Calculated properties

When the O atom (of those within 4 Å) whose 1s level changes most at an O vacancy (charge +2) in amorphous In-Ga-Zn oxide (In:Ga:Zn = 1:2:1) is calculated with LAK with a full core hole on r²SCAN geometries (remark: such values missed their lab check; a learned potential made the glass; some sites aren't minima in HSE06; some sites include a lasting rearrangement of the glass), the normalized first moment of the O K-edge XAS (528 to 548 eV, 1 eV broadening, aligned to the measured ZnO peak), averaged across the 3 sites with bonds to 1 In and 2 Ga is 538.35 eV, the center of gravity of the O K-edge absorption from 528 to 548 eV (mean of the 4 sites coordinated to 1 In, 2 Ga and 1 Zn, with 1 eV broadening, energy scale calibrated to the measured ZnO peak) is 538.39 eV, the shift in the O K-edge absorption threshold from that of the same atom with no defect, average of 34 sites is -0.28 eV, the ΔE_onset (O K-edge XAS, same atom with defect minus without, min over 34 sites) is -1.91 eV, the defect-induced shift of the O K-edge XAS onset for the same atom (highest of 34 sites) is 0.51 eV and the O K-edge NEXAFS onset shift scatter (1σ, N = 34 sites) is 0.46 eV.